{"compound": "amorphous InGaZnO4", "system": "O atom (bonded to 1 In, 1 Ga and 1 Zn; 2.43 Å from the defect) at an O vacancy (charge 0; the missing O was bonded to 2 In and 2 Zn; nearest metals In at 1.7 Å, Zn at 1.8 Å, In at 2.4 Å, Ga at 3.0 Å and Zn at 3.5 Å)", "method": "r²SCAN", "remark": "such values missed their lab check; a learned potential made the glass; includes a lasting rearrangement of the glass", "C_Q(¹⁷O) [MHz]": 4.95, "η (EFG)": 0.37}